DFT results

Calculations on GaIn3N2As2 (Cm) with revM11 yield a calculated bandgap energy of 4.22 eV.